Computed values

An O atom (bonded to 1 In and 3 Zn; 2.80 Å from the defect) at interstitial H (charge +1; as a hydroxyl; nearest metals Ga at 2.5 Å, Zn at 2.5 Å, Zn at 2.5 Å, Zn at 2.6 Å and Ga at 3.0 Å) in non-crystalline InGaZnO₄ was studied in r²SCAN (remark: not checked against measurements; a learned potential made the glass; without the cell's charged background, about 0.2 eV higher per unit of positive charge; with the core hole its sign may differ), where its initial-state O 1s binding-energy shift (relative to its element's mean in the defect-free film) equals 0.32 eV and its initial-state O 1s binding-energy shift (relative to the same atom without the defect) equals 0.21 eV.